Computed values

Cs3V2CrF12 (Amm2) / PBE (remark: doubtful: it includes the strain energy of another functional's geometry) / E_mix (ref. CsVF4 and CsCrF4, both P-62m): 0.036 meV atom⁻¹